Co6WTa [No. 187] | PBE | density of states N(E) averaged over approximately E_F ± 0.2 eV: 1.012 states/eV per atom
osmium monosilicide [No. 221] | PBE | density of states N(E) averaged over approximately E_F ± 0.2 eV: 0.141 states/eV per atom
ε-titanium hydride [No. 139], at 3 GPa | PBEsol | density of states N(E) averaged over approximately E_F ± 0.2 eV: 0.354 states/eV per atom | G_H: 29.26 GPa | isotropic Young's modulus in the Voigt–Reuss–Hill (VRH) scheme: 82.80 GPa | single-crystal elastic constant C11: 256.6 GPa | single-crystal elastic constant C12: 117.9 GPa | single-crystal elastic constant C13: 135.8 GPa
TiZr2N [No. 194], on the lattice of Zr2InN | r2SCAN | density of states N(E) averaged over approximately E_F ± 0.2 eV: 0.767 states/eV per atom
beryllium [No. 194], +1.2% uniaxial strain along [0001] | PBEsol | density of states N(E) averaged over approximately E_F ± 0.2 eV: 0.057 states/eV per atom | ħω_p (directional average): 5.465 eV | unscreened plasma energy in the basal plane: 5.851 eV | bare c-axis plasma frequency ω_p,c: 4.597 eV | orientationally averaged ρλ figure of merit: 20.74 10⁻¹⁶ Ω m² | resistivity–mean free path product in the basal plane: 18.56 10⁻¹⁶ Ω m²
TiNbCN [P3m1] | PBE | density of states N(E) averaged over approximately E_F ± 0.2 eV: 0.724 states/eV per atom | average Fermi velocity: 2.451 10⁵ m/s
Ga2Hf [No. 191] | PBEsol | density of states N(E) averaged over approximately E_F ± 0.2 eV: 0.373 states/eV per atom | average Fermi velocity: 6.053 10⁵ m/s
AlB2-type LuB2 [P6/mmm] | PBE | density of states N(E) averaged over approximately E_F ± 0.2 eV: 0.287 states/eV per atom | average Fermi velocity: 6.865 10⁵ m/s
CuAl [No. 123] | r2SCAN+SOC | density of states N(E) averaged over approximately E_F ± 0.2 eV: 0.270 states/eV per atom
AuScGe [No. 186], at 10 GPa | r2SCAN (remark: doubtful) | density of states N(E) averaged over approximately E_F ± 0.2 eV: 0.145 states/eV per atom
hcp cadmium, +1.5% biaxial strain in the (10-10) plane | PBE (remark: doubtful) | density of states N(E) averaged over approximately E_F ± 0.2 eV: 0.283 states/eV per atom | energy difference ΔE with respect to the unstrained lattice: 3.356 meV per atom
alpha-tin [No. 227] | r2SCAN | density of states N(E) averaged over approximately E_F ± 0.2 eV: 0.032 states/eV per atom
Pd2CaSi2 [No. 139], on the lattice of CaNi2Si2 | PBE | density of states N(E) averaged over approximately E_F ± 0.2 eV: 0.530 states/eV per atom
C40 TaSi2 [P6222] | r2SCAN | density of states N(E) averaged over approximately E_F ± 0.2 eV: 0.340 states/eV per atom
BiIn2 [Fm-3m], on the lattice of AuIn2 | WC (remark: doubtful) | density of states N(E) averaged over approximately E_F ± 0.2 eV: 0.548 states/eV per atom
CsCl-type PdBe | r2SCAN | density of states N(E) averaged over approximately E_F ± 0.2 eV: 0.394 states/eV per atom | average Fermi velocity: 6.292 10⁵ m/s | G_H: 68.78 GPa | isotropic Young's modulus in the Voigt–Reuss–Hill (VRH) scheme: 183.8 GPa | single-crystal elastic constant C11: 252.4 GPa | single-crystal elastic constant C12: 153.8 GPa